Calculated properties

rock-salt ScN / MACE-MPA-0 (machine-learned potential) / G_Hill: 164.4 GPa / Hill-averaged Young's modulus: 383.9 GPa / stiffness matrix element C11: 387.9 GPa / stiffness matrix element C12: 94.85 GPa / stiffness matrix element C44: 177.5 GPa / polycrystalline Poisson's ratio ν (Hill average): 0.168
ordered Sn0.25Si0.25Ge0.5 (10-10) [P63mc], H-capped slab of thickness 3.6 Å / PBEsol / electron affinity: 3.6 eV
AgAlS2 [P3m1], (11-20) surface, 15.7 Å film / HSE06@PBE / theoretical band gap Eg: 2.6 eV; vs measured: bulk AgAlS2 (chalcopyrite, I-42d): band gap = 3.13 eV
Bi2Te3 [R-3m], 2D slab, 1-layer-thick film / HSE06 / theoretical Eg^dir: 1.824 eV; vs measured: bulk Bi2Te3 (R-3m): smallest direct gap = 0.18 eV
beta-TaNO [P21/c], (001) surface, 5.1 Å film / PBEsol / mean nearest-neighbour distance: 1.938 Å / distance between the top and bottom atomic planes of the slab: 4.622 Å / minimum distance between any two atoms: 1.912 Å
SnCdCu2Te2S2 [Fmm2] / PBEsol / mixing enthalpy with respect to I-42m Cu2CdSnTe4 and I-42m Cu2CdSnS4: 43.92 meV/atom
Zn2EuPAs (11-20) [P3m1], 6.1 Å slab / SevenNet-l3i5 (machine-learned potential) / surface energy σ: 0.6 J m⁻²
CuAsN2 (110) [I-42d], 8.0 Å slab / SCAN (remark: doubtful: it includes the strain energy of another functional's geometry) / surface energy σ: 0.9 J m⁻²